Calculated properties

Al₅Mo (P6₃22), Zr substitutional on Mo, sublattice concentration 1/8 by r²SCAN (remark: doubtful) => substitutional energy 0.5 eV